Within r²SCAN+rVV10, Ca$_3$SbI$_3$ [I4$_1$32, #214] is found to have a shear modulus of 15 GPa and a Young's modulus of 38 GPa.

the ZnSe(110) [F$\bar{4}$3m]/Bi$_2$SiO$_5$(100) [Cmc2$_1$] interface, coincidence cell 2 was studied in r²SCAN+rVV10, where its W$_{sep}$ equals 0.682 J/m^2, its minimum interfacial distance equals 1.93 Å and its interfacial dipole equals 0.429 eV.

GeBi2Te4 on HfNCl was studied in r²SCAN+rVV10 with HSE06 band edges (remark: this method failed a lab check: barrier for holes), where its valence band discontinuity ΔE$_v$ (positive if higher in the bottom layer) equals -2.17 eV.

the TaN(100) [Fm$\bar{3}$m]/CdS(11$\bar{2}$0) [P6$_3$mc] interface was studied in r²SCAN+rVV10, where its minimum interfacial distance equals 2.56 Å and its interfacial dipole equals -1.52 eV.

Within r²SCAN+rVV10, the Ba$_3$MgNb$_2$O$_9$(11$\bar{2}$0) [P$\bar{3}$m1]/SiGe(110) [F$\bar{4}$3m] interface is found to have a W$_{sep}$ of 1.44 J/m^2, a minimum interfacial distance of 1.71 Å and an interfacial dipole of -1.87 eV.

BaSiO$_3$(001) [P2$_1$2$_1$2$_1$] with a BeTe(100) [F$\bar{4}$3m] overlayer was studied in r²SCAN+rVV10 with HSE06 band edges, where its valence band discontinuity ΔE$_v$ (positive if higher in the film) equals 4.05 eV and its conduction band discontinuity ΔE$_c$ (positive if higher in the film) equals -0.0269 eV.

Within r²SCAN+rVV10, the PdCoO$_2$(01$\bar{1}$2) [R$\bar{3}$m]/KZnF$_3$(110) [Pm$\bar{3}$m] interface is found to have a minimum interfacial distance of 1.84 Å and an interfacial dipole of 0.289 eV.

Within r²SCAN+rVV10, P41212 Ti5Si4(001) on Fd-3m MgCu2(100) is found to have a W$_{sep}$ of 3.34 J/m^2, a minimum interfacial distance of 2.31 Å and a contact potential difference Φ(film) − Φ(substrate) of -0.636 eV.

Within r²SCAN+rVV10, Pmmn Cu3Sn(001) on P21/m ZrTe3(001) is found to have a W$_{sep}$ of 0.650 J/m^2, a minimum interfacial distance of 2.76 Å and a contact potential difference Φ(film) − Φ(substrate) of -0.436 eV.

Within r²SCAN+rVV10, the Mo$_2$B(001) [I4/mcm]/Fe(100) [Im$\bar{3}$m] interface is found to have a W$_{sep}$ of 5.24 J/m^2, a minimum interfacial distance of 2.40 Å and a contact potential difference Φ(film) − Φ(substrate) of 0.905 eV.

Within r²SCAN+rVV10, the InSb(110) [F$\bar{4}$3m]/Ba$_2$ZrS$_4$(001) [I4/mmm] interface is found to have a W$_{sep}$ of 0.314 J/m^2, a minimum interfacial distance of 2.47 Å and an interfacial dipole of 0.816 eV.

Within r²SCAN+rVV10 with HSE06 band edges, RbTbSe$_2$(0001) [R$\bar{3}$m] with a Cu$_2$ZnSiS$_4$(010) [Pmn2$_1$] overlayer (remark: 4f levels left out) is found to have a valence band discontinuity ΔE$_v$ (positive if higher in the film) of -2.58 eV and a conduction band discontinuity ΔE$_c$ (positive if higher in the film) of -2.41 eV.